Formula	Symmetry	Functional	Result
BaAu2GeSeS3	P1	r²SCAN+rVV10 shifted to the HSE06 gap	refractive index at 589 nm (at 48° from b) 2.70; refractive index at 589 nm (at 64° from c) 2.84; refractive index at 589 nm (at 21° from a) 2.90
Tl₃Sr₂PaS₆	C2/m	r²SCAN+rVV10 shifted to the HSE06 gap	refractive index at 589 nm (along a) 2.57; refractive index at 589 nm (along b) 2.58; refractive index at 589 nm (perpendicular to the ab plane) 2.70
Th(SO₄)(TeO₃)	P2₁/c	r²SCAN shifted to the HSE06 gap	refractive index at 589 nm (nearly perpendicular to the ab plane) 1.84; refractive index at 589 nm (along b) 1.88; refractive index at 589 nm (at 4° from a) 1.90
T′-Pr2CuO4	I4/mmm	r²SCAN shifted to the HSE06 gap	refractive index at 589 nm (across c) 2.65; refractive index at 589 nm (along c) 2.00
K₂BaGeO₄	I-4	r²SCAN shifted to the HSE06 gap	refractive index at 589 nm (across c) 1.69; refractive index at 589 nm (along c) 1.68
Rb2CuCl2F4	I4/mmm	r²SCAN shifted to the HSE06 gap	refractive index at 589 nm (across c) 1.59; refractive index at 589 nm (along c) 2.45
US₂I₂	C2/m	r²SCAN+rVV10 shifted to the HSE06 gap	refractive index at 589 nm (at 42° from c) 2.16; refractive index at 589 nm (along b) 2.32; refractive index at 589 nm (at 21° from a) 2.34
C15H12F2N4O	P-1	r²SCAN+rVV10 shifted to the HSE06 gap	refractive index at 589 nm (at 31° from b) 1.55; refractive index at 589 nm (nearly perpendicular to the bc plane) 1.98; refractive index at 589 nm (at 31° from c) 2.32
CsI₂	I4/mmm	r²SCAN+rVV10 shifted to the HSE06 gap	refractive index at 589 nm (across c) 1.80; refractive index at 589 nm (along c) 6.42
CH5SeSBr3	P1	r²SCAN+rVV10 shifted to the HSE06 gap	refractive index at 589 nm (nearly perpendicular to the bc plane) 0.45; refractive index at 589 nm (at 13° from c) 2.24; refractive index at 589 nm (at 16° from b) 2.56
BaSrMgBi2	Cmc21	r²SCAN+rVV10 shifted to the HSE06 gap	refractive index at 589 nm (along a) 4.25; refractive index at 589 nm (along b) 4.30; refractive index at 589 nm (along c) 4.13
PTeS3	P21/c	r²SCAN+rVV10 shifted to the HSE06 gap	refractive index at 589 nm (perpendicular to the bc plane) 2.99; refractive index at 589 nm (along b) 3.02; refractive index at 589 nm (along c) 3.29
C8H13ClN4O3	C2	r²SCAN+rVV10 shifted to the HSE06 gap	refractive index at 589 nm (along b) 1.54; refractive index at 589 nm (at 29° from a) 1.74; refractive index at 589 nm (at 47° from c) 1.76
Rb₂Te₂	Pbam	r²SCAN+rVV10 shifted to the HSE06 gap	refractive index at 589 nm (along a) 3.09; refractive index at 589 nm (along b) 3.68; refractive index at 589 nm (along c) 2.10
Ca2BN2F	Pnma	r²SCAN shifted to the HSE06 gap	refractive index at 589 nm (along a) 1.90; refractive index at 589 nm (along b) 1.81; refractive index at 589 nm (along c) 2.03
MnFe7(PO4)8	Pm	r²SCAN+U shifted to the HSE06 gap	refractive index at 589 nm (along b) 1.87; refractive index at 589 nm (at 15° from a) 1.87; refractive index at 589 nm (at 15° from c) 1.93
KCe(SO₄)₂	P-1	r²SCAN+U shifted to the HSE06 gap	refractive index at 589 nm (at 26° from b) 1.61; refractive index at 589 nm (at 39° from a) 1.64; refractive index at 589 nm (at 42° from c) 1.64
Rb2CeCl4F2	C2/m	r²SCAN+rVV10 shifted to the HSE06 gap	refractive index at 589 nm (at 48° from c) 1.66; refractive index at 589 nm (at 38° from a) 1.78; refractive index at 589 nm (along b) 1.81
SrBi₂O₄	C2/m	r²SCAN+rVV10 shifted to the HSE06 gap	refractive index at 589 nm (at 33° from a) 2.19; refractive index at 589 nm (at 36° from c) 2.22; refractive index at 589 nm (along b) 2.31
C₃H₆LiO₇P	P-1	r²SCAN+rVV10 shifted to the HSE06 gap	refractive index at 589 nm (at 40° from c) 1.51; refractive index at 589 nm (at 40° from a) 1.60; refractive index at 589 nm (at 18° from b) 1.78
C₂₁H₁₄BrClN₂	P-1	r²SCAN+rVV10 shifted to the HSE06 gap	refractive index at 589 nm (at 48° from b) 1.66; refractive index at 589 nm (at 43° from b) 1.99; refractive index at 589 nm (at 37° from c) 2.15
LuNiO₃	P2₁/c	r²SCAN+U shifted to the HSE06 gap	refractive index at 589 nm (nearly perpendicular to the ab plane) 2.42; refractive index at 589 nm (along b) 2.58; refractive index at 589 nm (at 9° from a) 2.70
RbPuCl₆	P-31c	r²SCAN+rVV10 shifted to the HSE06 gap	refractive index at 589 nm (across c) 1.97; refractive index at 589 nm (along c) 1.95
KTlAgCl₆	C2	r²SCAN+rVV10 shifted to the HSE06 gap	refractive index at 589 nm (at 32° from a) 1.66; refractive index at 589 nm (at 38° from c) 2.09; refractive index at 589 nm (along b) 2.24
Y2CoTiO6	P21/c	r²SCAN+U shifted to the HSE06 gap	refractive index at 589 nm (at 19° from c) 2.17; refractive index at 589 nm (at 15° from a) 2.22; refractive index at 589 nm (along b) 2.24
alpha-MoCl₂	-	r²SCAN+U+rVV10 shifted to the HSE06 gap	refractive index at 589 nm (along a) 2.61; refractive index at 589 nm (along b) 2.53; refractive index at 589 nm (along c) 2.53
C₅H₃Br₂N	Pnma	r²SCAN+rVV10 shifted to the HSE06 gap	refractive index at 589 nm (along a) 1.97; refractive index at 589 nm (along b) 1.60; refractive index at 589 nm (along c) 2.11
Li₂HgBr₄	I-4	r²SCAN+rVV10 shifted to the HSE06 gap	refractive index at 589 nm (across c) 1.94; refractive index at 589 nm (along c) 1.95
NaBaSbSe₃	P2₁/c	r²SCAN+rVV10 shifted to the HSE06 gap	refractive index at 589 nm (at 3° from c) 2.63; refractive index at 589 nm (along b) 2.83; refractive index at 589 nm (nearly perpendicular to the bc plane) 3.03
C₆H₁₄MgN₈O₁₄	P-1	r²SCAN+rVV10 shifted to the HSE06 gap	refractive index at 589 nm (at 35° from b) 1.48; refractive index at 589 nm (at 38° from a) 1.97; refractive index at 589 nm (at 18° from c) 2.02
Tl2Cu2ZrS4	C2/m	r²SCAN shifted to the HSE06 gap	refractive index at 589 nm (at 7° from c) 3.29; refractive index at 589 nm (along b) 3.43; refractive index at 589 nm (nearly perpendicular to the bc plane) 3.91
Cs₂PbAt₂Cl₂	I4/mmm	r²SCAN+rVV10 shifted to the HSE06 gap	refractive index at 589 nm (across c) 2.02; refractive index at 589 nm (along c) 2.29